Calculated properties

## normal Si–Si bond in the vicinity of the Si(001)-SiO2 interface (model no. 3), site bonded to 1 O + 3 Si, 1.5 Å into Si from interface 1
HSE06 hybrid DFT results
remark: one site in one model
shortest distance across the site, Si-Si (charge state 0): 2.31 Å